According to SevenNet-l3i5 (machine-learned potential), Cu2SrBaSe2F2 (P4mm, No. 99) has a bulk modulus B of 58 GPa.

According to r²SCAN, the tin platinum telluride SnPt3Te8 (P2/m, No. 10) (remark: doubtful: it includes the strain energy of another functional's geometry) has an energy relative to the ordered P-3m1 structure of 3.846 meV/atom.